Crystal	Functional	Electron mobility from full matrix elements [cm²/(V s)]
4H-zinc(II) sulfide	full matrix elements in PBEsol, on HSE06's bands	470